Simulation summary

GGA-PBE gives InGaN2 (space group P3m1) (+3% uniaxial strain along [11-20]) a ΔE vs. the undeformed cell of 6.795 meV atom⁻¹ and a longitudinal stress in uniaxial tension (+) or compression (−) of 5.214 GPa.
non-SCC DFTB (tight binding) gives silica (space group P6522, No. 179) (-0.75% uniaxial strain along [0001]) a ΔE vs. the undeformed cell of 0.271 meV atom⁻¹ and a longitudinal stress in uniaxial tension (+) or compression (−) of -0.660 GPa.